Calculated properties

- CrGeON (P4/mmm): r2SCAN + spin-orbit coupling magnetic anisotropy energy -0.19 meV per magnetic atom
- YMo2Fe2 (I4/mmm): r2SCAN + spin-orbit coupling magnetic anisotropy energy -0.060 meV per magnetic atom
- AgGaCr4S8 (F-43m): r2SCAN + spin-orbit coupling magnetic anisotropy energy -0.019 meV per magnetic atom
- ZrMn2Si2 (I4/mmm): r2SCAN + spin-orbit coupling magnetic anisotropy energy 0.14 meV per magnetic atom